Calculated properties

crystal, space group, functional, density of electronic states g(E) within roughly 0.4 eV on either side of the Fermi level [states/eV per atom], spin polarisation near the Fermi level [%], maximum atom-resolved spin moment [μB]
La7NdRh2Ag6, No. 42, GGA-PBEsol, 1.242, 29.42, 3.168